Within ωB97M-V//ωB97X-D3(BJ), the gas-phase dissociation GaMe3(OMe2)⁻ (in loosely held pieces) → GaMe3⁻ + Me2O (remark: not checked against measurements; the ion is at best metastable; a dipole-bound anion wouldn't show in this basis) is found to have an energy change on dissociation at 0 K of 0.18 eV.
Within HSE06, nitrogen incorporated in place of oxygen in an amorphous oxide of In, Ga and Zn in the atomic ratio 1:4:1 (at an O site originally bonded to Ga at 1.88 Å, Ga at 1.89 Å, Ga at 2.00 Å) (remark: a learned potential made the glass; not checked against measurements, and a related check on crystals missed; a single hole may be bound too weakly; one site in one model; may include the glass's own relaxation; includes a lasting rearrangement of the glass) is found to have an effective correlation energy U of -0.32 eV.
Hf on Si's site next to interstitial H in α-quartz SiO2 [P3221] (charge 0, spin 1/2, about C1 symmetry, nucleus: Hf with 4 O at 1.91 to 1.93 Å and 1 H at 2.34 Å, part of the defect, 2.34 Å from the atom with the most spin) was studied in r²SCAN on HSE06 geometries (remark: this charge is never the stable one), where its site spin magnetisation (Voronoi-cell integration) equals 0.007 electrons.
HCl-induced Ti–N bond rupture in the oxidized titanium nitride surface model Ti(OH)3-NHTi(OH)3 under aqueous conditions (3 further explicit waters, etchant at 1 mol/L, its parts already together, a path on which the metal first binds the new group) was studied in ωB97M-V/C-PCM//B3LYP-D4 (remark: this method missed its lab check; includes the metal's uptake of water; the metal may hold too few waters; forms with a further bridge, which can be much lower, were left out), where its ΔG_RC relative to isolated reactants (T = 25 °C) equals -39.4 kJ mol⁻¹, its relative free energy of the pre-cleavage intermediate carrying a new non-aqua ligand on the metal (25 °C, sum of isolated reactants set to zero) equals -49.6 kJ mol⁻¹, its ΔG(isolated reactants → transition state 2) for cleavage of the Ti–N bond at 25 °C equals -54.2 kJ mol⁻¹ and its Gibbs free energy of the product complex relative to the separated reactants at 25 °C equals -115.5 kJ mol⁻¹.